{"formula": "amorphous SiO2 dried to 1.4 free OH per nm², with strained Si atoms exposed", "case": "MoCl5 adsorbed on a full inhibitor layer of aniline (bound by aniline → C6H6N* + H*; 1.4 per nm²), supercell area 1.45 nm², p_gas = 10 Pa", "xc": "transition-state theory on r2SCAN+rVV10", "remark": "not checked against measurements; one patch of a glass that a learned potential made; the slab has a lower form; with estimated vibrations", "log10 of the equilibrium fractional coverage by the intact molecule, ignoring reactions (400 °C)": -5.7}